formula  symmetry  theory  excess of the least direct gap over the band gap by DD-r2SCANH [eV]
Ba2SnS4  P21/c  DD-r2SCANH with spin-orbit coupling  0.00